formula	system	method	remark	result
gas-phase protolysis Pt(CH3)2(cod) + H2O2 → Pt(CH3)(OOH)(cod) + CH4	cod: 1,5-cyclooctadiene	ωB97X-D3(BJ)	-	ΔS‡ (298 K, 1 bar, singlet path, vs. separated reactants) -170.3 J/(mol K); zero-point energy of the singlet transition state relative to the separated reactants -6.1 kJ mol⁻¹
gas-phase silylation MoO2(acac)2 + SiH2Cl2 → MoO2(SiHCl2)(acac) + Hacac	Hacac: acetylacetone (enol), acac: acetylacetonate	ωB97X-D3(BJ)	-	ΔS‡ (298 K, 1 bar, singlet path, vs. separated reactants) -179.7 J/(mol K); zero-point energy of the singlet transition state relative to the separated reactants 5.1 kJ mol⁻¹
gas-phase reaction W(CH3)6 + CH3OH → W(CH3O)(CH3)5 + CH4	-	ωB97X-D3(BJ)	-	ΔS‡ (298 K, 1 bar, singlet path, vs. separated reactants) -191.8 J/(mol K); zero-point energy of the singlet transition state relative to the separated reactants 2.1 kJ mol⁻¹
vapor-phase ligand metathesis of SiH2(OCH3)2 with AlH3 giving SiH3OCH3 and AlH2(CH3O)	-	ωB97X-D3(BJ)	-	ΔS‡ (298 K, 1 bar, singlet path, vs. separated reactants) -162.2 J/(mol K); zero-point energy of the singlet transition state relative to the separated reactants 13.8 kJ mol⁻¹
the gas-phase ligand exchange NbH3Cl2 + SiH4 → NbH4Cl + SiH3Cl	-	ωB97X-D3(BJ)	-	ΔS‡ (298 K, 1 bar, singlet path, vs. separated reactants) -159.0 J/(mol K); zero-point energy of the singlet transition state relative to the separated reactants 14.6 kJ mol⁻¹
gas-phase silyl group transfer between ScCl3 and Si2Cl6 producing Sc(SiCl3)Cl2 and SiCl4	-	ωB97X-D3(BJ)	-	ΔS‡ (298 K, 1 bar, singlet path, vs. separated reactants) -190.4 J/(mol K); zero-point energy of the singlet transition state relative to the separated reactants 3.0 kJ mol⁻¹
gas-phase reaction AlCl3 + HBr → AlBrCl2 + HCl	-	ωB97X-D3(BJ)	-	ΔS‡ (298 K, 1 bar, singlet path, vs. separated reactants) -137.4 J/(mol K); zero-point energy of the singlet transition state relative to the separated reactants -2.1 kJ mol⁻¹
the gas-phase ligand exchange SiHCl3 + SiF4 → SiHCl2F + SiClF3	-	ωB97X-D3(BJ)	-	ΔS‡ (298 K, 1 bar, singlet path, vs. separated reactants) -159.2 J/(mol K); zero-point energy of the singlet transition state relative to the separated reactants 1.6 kJ mol⁻¹
the gas-phase reaction Ru(cymene) + C6H5OH → RuH(OC6H5)(cymene)	second reactant: a molecular model of a phenolic hydroxyl; surface modeled: an oxidised carbon mask, or a resist; cymene: p-cymene	ωB97X-D3(BJ) (ωB97X-V for some structures)	another of the model's groups binds in the highest saddle, which may lie too low	entropy change from separated reactants to the triplet-path TS at 298 K and 1 bar -200.1 J/(mol K); zero-point component of ΔH‡ for the S = 1 pathway vs. separated reactants -11.1 kJ mol⁻¹
gas-phase activation of CH4 by Rh(Me-amd)(CO) to give the oxidative addition product RhH(Me-amd)(CH3)(CO)	Me-amd: N,N'-dimethylacetamidinate	ωB97X-D3(BJ)	-	ΔS‡ (298 K, 1 bar, singlet path, vs. separated reactants) -142.0 J/(mol K); zero-point energy of the singlet transition state relative to the separated reactants -1.6 kJ mol⁻¹
gas-phase reaction AlF3 + HBr → AlBrF2 + HF	-	ωB97X-D3(BJ)	-	ΔS‡ (298 K, 1 bar, singlet path, vs. separated reactants) -134.0 J/(mol K); zero-point energy of the singlet transition state relative to the separated reactants 0.6 kJ mol⁻¹
gas-phase reaction Ni(CH2CHCH2)2 + CH3SH → Ni(CH2CHCH2)(CH3S) + CH3CHCH2	-	ωB97X-D3(BJ)	-	ΔS‡ (298 K, 1 bar, singlet path, vs. separated reactants) -162.6 J/(mol K); zero-point energy of the singlet transition state relative to the separated reactants -2.3 kJ mol⁻¹
gas-phase CH4 activation by Ir(CH2CHCH2)(CO)3 through oxidative addition to yield IrH(CH2CHCH2)(CH3)(CO)3	-	ωB97X-D3(BJ)	-	ΔS‡ (298 K, 1 bar, singlet path, vs. separated reactants) -121.6 J/(mol K); zero-point energy of the singlet transition state relative to the separated reactants -3.4 kJ mol⁻¹
protonolysis channel of the gas-phase InCl3 + CH3C(O)OH reaction leading to In(CH3C(O)O)Cl2 + HCl	-	ωB97X-D3(BJ)	-	ΔS‡ (298 K, 1 bar, singlet path, vs. separated reactants) -160.3 J/(mol K); zero-point energy of the singlet transition state relative to the separated reactants -7.9 kJ mol⁻¹
addition reaction MoOCl4 + HCOOH → Mo(HCOO)(OH)Cl4 in the gas phase	-	ωB97X-D3(BJ)	-	ΔS‡ (298 K, 1 bar, singlet path, vs. separated reactants) -165.6 J/(mol K); zero-point energy of the singlet transition state relative to the separated reactants -1.3 kJ mol⁻¹
gas-phase reaction Hf(MeCp)2(CH3)2 + cyclo[CH2SiH2CH2SiH2] → Hf(CH2SiH2CH2SiH2(cyclo[CHCHCHCHC(CH3)]))(MeCp)(CH3)2	second reactant: a molecular model of a carbosilane ring of two Si; surface modeled: a low-k organosilicate	ωB97X-D3(BJ)	another of the model's groups binds in the highest saddle, which may lie too low	ΔS‡ (298 K, 1 bar, singlet path, vs. separated reactants) -203.4 J/(mol K); zero-point energy of the singlet transition state relative to the separated reactants 7.6 kJ mol⁻¹
vapor-phase ligand metathesis of W(CH3)3Cl3 with Al(CH3)3 giving W(CH3)4Cl2 and Al(CH3)2Cl	-	ωB97X-D3(BJ)	-	ΔS‡ (298 K, 1 bar, singlet path, vs. separated reactants) -206.8 J/(mol K); zero-point energy of the singlet transition state relative to the separated reactants 9.6 kJ mol⁻¹
gas-phase reaction AlMe2Et → AlHMe2 + C2H4	-	PBE0-D3(BJ)	the same calculation in ωB97M-V missed its lab check; the saddle lies below the separated products	molar entropy of activation for one step at 298 K and 1 bar -32 J/(mol K)
gas-phase reaction between RhH(CO)4 and GeH2 yielding the insertion product Rh(GeH3)(CO)4	-	ωB97X-D3(BJ)	-	ΔS‡ (298 K, 1 bar, singlet path, vs. separated reactants) -150.5 J/(mol K); zero-point energy of the singlet transition state relative to the separated reactants 6.2 kJ mol⁻¹
gas-phase reaction Ga(C2H5)2(NH2) + NH3 → Ga(C2H5)(NH2)2 + C2H6	-	ωB97X-D3(BJ)	-	ΔS‡ (298 K, 1 bar, singlet path, vs. separated reactants) -143.3 J/(mol K); zero-point energy of the singlet transition state relative to the separated reactants -4.4 kJ mol⁻¹
gas-phase reaction Ta(CH3O)5 + HI → Ta(CH3O)4I + CH3OH	-	ωB97X-D3(BJ)	-	ΔS‡ (298 K, 1 bar, singlet path, vs. separated reactants) -156.7 J/(mol K); zero-point energy of the singlet transition state relative to the separated reactants 4.2 kJ mol⁻¹
vapor-phase ligand metathesis of TiF4 with GeH4 giving TiHF3 and GeH3F	-	ωB97X-D3(BJ)	-	ΔS‡ (298 K, 1 bar, singlet path, vs. separated reactants) -120.3 J/(mol K); zero-point energy of the singlet transition state relative to the separated reactants 4.7 kJ mol⁻¹
gas-phase reaction SnCl4 + HBr → SnBrCl3 + HCl	-	ωB97X-D3(BJ)	-	ΔS‡ (298 K, 1 bar, singlet path, vs. separated reactants) -133.0 J/(mol K); zero-point energy of the singlet transition state relative to the separated reactants -2.4 kJ mol⁻¹
vapor-phase ligand metathesis of Sn(CH3)3Cl with Al(CH3)3 giving Sn(CH3)4 and Al(CH3)2Cl	-	ωB97X-D3(BJ)	-	ΔS‡ (298 K, 1 bar, singlet path, vs. separated reactants) -194.1 J/(mol K); zero-point energy of the singlet transition state relative to the separated reactants 8.3 kJ mol⁻¹